In5P2AsSb2 [R3m]
functional: GGA-PBEsol
ΔH_f: -0.10 eV per atom

GaAl₃B₂Sb₆ [P3m1, #156]
functional: GGA-PBEsol
elastic tensor component C44: 29.45 GPa
Hill-averaged Poisson ratio: 0.269
empirical Vickers hardness estimate: 5.088 GPa
longitudinal sound velocity v_l (polycrystalline): 4.644 km s⁻¹
S-wave velocity of the polycrystalline material: 2.611 km s⁻¹
θ_D^el: 294.7 K

intermetallic TaMo₅ [P2/m, #10]
functional: GGA-PBEsol
V/N: 15.7 Å^3/atom

Ir₂Ni₂GeSi [P4mm, #99]
functional: GGA-PBEsol
remark: without LO-TO splitting
ω_max(Γ): 437 cm-1

H₂AlCl₅ [P1, #1]
functional: HSE06+D3
min. optical phonon freq. at Γ (imag. as negative): 36.64 cm-1

Hf3Ti3Mo2WCu3 [Imm2]
functional: r²SCAN+rVV10+SOC
calculated E_gap: 0.00 eV

barium orthostannate [Pbam, #55]
functional: r²SCAN+rVV10
electron effective mass m*: 0.40 mₑ

intermetallic NiPd₅Ag₂ [P2/m, #10], at the lattice parameters of Pd₅PtAg₂
functional: GGA-PBEsol
magnetic moment per atom: 0.22 Bohr magnetons per atom